## tetragonal HgLi<sub>2</sub>Br<sub>4</sub> [I-42m]
M06 results
calculated min. direct gap: 4.306 eV

## tetragonal ZnCdGeSe<sub>4</sub> [I-4], -1.2% uniaxial strain along [100]
rSCAN results
calculated min. direct gap: 1.279 eV

## MgIn2Se4 [I-42m]
evGW0@r2SCAN results
calculated min. direct gap: 2.317 eV

## tetragonal ordered NaLiS<sub>0.5</sub>Se<sub>0.5</sub> [P4mm]
DD-RSH-CAM results
calculated min. direct gap: 4.505 eV

## InAlS3 [Cmc21]
HSE06+D3(BJ) results
calculated min. direct gap: 3.208 eV
hole eff. mass (directional harmonic avg.): 0.769 m₀
modulus of rigidity (Hill average): 21.01 GPa
Young's modulus (Voigt–Reuss–Hill average): 54.83 GPa
VRH Poisson's ratio: 0.305

## tetragonal YLiTe<sub>2</sub> [I4<sub>1</sub>/amd]
TASK results
calculated min. direct gap: 1.952 eV

## Cs2ZrBr5I [I4mm]
r2SCAN results
calculated min. direct gap: 2.678 eV

## YAlO3 [Pnma], -2.4% biaxial strain in the (001) plane
PBEsol results
calculated min. direct gap: 5.396 eV